Calculated properties

low-density amorphous structure of InGaZnO4 at 5.53 grams per cubic centimetre, In atom (bonded to 4 O; 3.80 Å from the defect) at interstitial H (charge +1; as a hydroxyl; nearest metals Ga at 2.4 Å, Ga at 2.5 Å, In at 2.7 Å, Ga at 2.8 Å and In at 3.5 Å)
functional: HSE06 on r2SCAN geometries
remark: such values missed their lab check, which had only other elements; a learned potential made the glass
¹¹⁵In C_Q: 149 MHz